DFT results

At the HSE06 level, tetragonal Ba2TiSnO6 (P4/mmm, No. 123) (strained +3.6% in shear between [001] and [110]) shows a mean nearest-neighbor separation of 2.157 Å, a minimum first-shell distance around Sn of 2.032 Å and a longest Sn bond length in the first coordination shell of 2.077 Å.
At the HSE06 level, NiPtO4 (P-3m1) (-3% uniaxial strain along [0001], other dimensions held) shows a calculated lowest direct bandgap of 1.576 eV and a hole effective mass (harmonic mean over directions) of 1.995 m0.